According to r2SCAN ΔSCF on r2SCAN+rVV10 geometries, a surface In atom (bonded to 3 O, and to C of the adsorbate; 0.6 Å below the adsorbate-free surface's top heavy atom) beside reacted InEt3 (split into C4H10In (on O) and C2H5 (on In)) on bare a-InGaZnO₄ surface (surface coverage 0.86 nm⁻²) (remark: its lab check passed, but had no case like this; one small patch, and a learned potential made the glass; other products may be lower) has a binding energy offset of the indium 3d5/2 photoemission peak from the substrate's own peak of -0.02 eV, an In 3d5/2 BE shift from the substrate line (initial-state part only) of -0.02 eV and a ΔBE_final(In 3d5/2) vs. substrate peak of 0.00 eV.
At the HSE06 ΔSCF on r2SCAN+rVV10 geometries level, a surface In atom (bonded to 3 P, and to Cl of the adsorbate; 0.3 Å below the adsorbate-free surface's top heavy atom) beside reacted HCl (split into Cl (on In) and H (on P)) on bare InP(110) (coverage 0.68 per nm²) (remark: its lab check passed, but had no case like this; other products may be lower) shows a binding energy offset of the indium 3d5/2 photoemission peak from the substrate's own peak of -0.33 eV.
According to HSE06 ΔSCF on r2SCAN+rVV10 geometries, an In atom (bonded to 3 C, and to O of the surface) of intact adsorbed InEt3 on α-cristobalite SiO2(101) with 4.9 single silanols per nm² (coverage 0.61 per nm²) (remark: not checked against measurements) has a core-level In 3d5/2 binding-energy shift (relative to In bonded to 3 C in gaseous InEt3) of -1.04 eV.
According to r2SCAN ΔSCF on r2SCAN+rVV10 geometries, a surface In atom (bonded to 5 O, and to O of the adsorbate; 1.7 Å below the adsorbate-free surface's top heavy atom; one of 3 alike) beside the adsorbed product of the step OH* + MeSO3H → O3SMe* + H2O on OH-terminated bixbyite In₂O₃(111) with a bridging OH density of 3.4 nm⁻² (surface coverage 0.56 nm⁻²) (remark: its lab check passed, but had no case like this; the product may have lower forms) has a binding energy offset of the indium 3d5/2 photoemission peak from the substrate's own peak of 0.38 eV, an In 3d5/2 BE shift from the substrate line (initial-state part only) of 0.29 eV and a ΔBE_final(In 3d5/2) vs. substrate peak of 0.09 eV.